First-principles data

When a selenium substitutional on zinc (6-fold site) in tetragonal Zn2TiO4 (zinc orthotitanate) in P4_322 (1-in-8 replacement) is calculated with HSE06, the calculated widest gap in the density of states around E_F is 2.034 eV and the calculated gap between the highest occupied and lowest unoccupied levels is 1.807 eV. Experiment gives undoped Zn2TiO4 (cubic inverse spinel, Fd-3m) an optical gap of 3.56 eV (direct Tauc plot, phase assigned within multiphase powder, diffuse reflectance Tauc plot). We ran PET-OMat-S (machine-learned potential) on orthorhombic Ga2Al2PSb3 in Pmm2 and found that its Hill shear modulus is 31.39 GPa, its Hill Young's modulus E_H is 78.43 GPa, its highest zone-center phonon frequency of the computed cell is 392.1 cm⁻¹, its ν_VRH is 0.249, its empirically predicted hardness H_V is 4.740 GPa and its aggregate compressional wave velocity V_P is 4.601 km s⁻¹. When TbB2 in P6/mmm is calculated with BLYP+U+SOC, the calculated band gap is 0.00 eV. We ran r2SCAN on the (100) surface of SrHfIr2Al in I-4m2 (17.0 Å film) and found that its specific surface energy is 1.45 J m⁻². We ran WC on LaNi3Zn2 in Cmcm and found that its DOS within ~0.4 eV of E_F is 0.768 states/eV per atom. We ran HSE12s on a rhenium substitutional on tantalum in alpha-tantalum hemicarbide (1-in-18 replacement) and found that its DOS within ~0.4 eV of E_F is 0.251 states/eV per atom. When the cubic Au12Ge(001) surface in Im-3 (7.7 Å thin film) is calculated with HISS, the calculated band gap is 0.00 eV. When triclinic Pt4SSe5Te2 in P1 is calculated with rev-vdW-DF2, the DOS within ~0.4 eV of E_F is 0.296 states/eV per atom. We ran HSE12s on the (11-20) surface of CaAuAs in P-6m2 (15.2 Å film) and found that its calculated band gap is 0.00 eV. When a platinum substitutional on silver in monoclinic Au6Ag2Zn3 in C2/m (1-in-6 replacement) is calculated with PBEsol, the substitution energy is -0.24 eV. When a selenium substitutional on bromine in a sheet of CdMn2Br6 (1-in-24 replacement) is calculated with GAM, the electron affinity (EA) is 5.87 eV. When a neutral vacant oxygen site (next to 2 Nb) in monoclinic Ca2Nb3O8 in C2/m (26-atom supercell, referenced to the pure elements) is calculated with HSE06 (remark: doubtful: it includes the strain energy of another functional's geometry), the E_f is 5.60 eV.